Simulation summary

When a (110)-oriented surface of W-Rh compound WRh (P4/mmm) (5.8 Å thick) is calculated with LDA, the WF is 5.0 eV.

When a (001)-oriented surface of Ir₂Si (iridium silicide) (Pnma) (15.3 Å thick) is calculated with r2SCAN+SOC, the WF is 5.1 eV.

We ran r2SCAN+D3(BJ)-ATM on the (101̄1) hcp ruthenium surface (P6₃/mmc) (8.2 Å thick) and found that its WF is 5.0 eV. Experiment gives Ru (P63/mmc) a work function of 4.5 eV.

When a (110)-oriented slab of Hf-Rh-Cu compound Hf₃RhCu₂ (film thickness ~9 Å, {110}-oriented with respect to the parent cubic axes, Ag in place of the outermost Cu) is calculated with HSE03, the WF is 4.2 eV.